Calculated properties

We ran PBE0-D3(BJ)/SMD//B3LYP-D4 on hydrolytic Si–N scission by liquid H2O in a Si(NHSiH3)(OH)2-NHSiH3 cluster representing silicon nitride (associative mechanism in pure water, 3 extra explicit H2O, alternative to the lowest-energy path found) (remark: this method missed its lab check; ωB97M-V's Si-N barriers are far below those from measured etch rates) and found that its activation free energy at 25 °C (largest rise from the reactants or any earlier minimum) is 93.7 kJ mol⁻¹.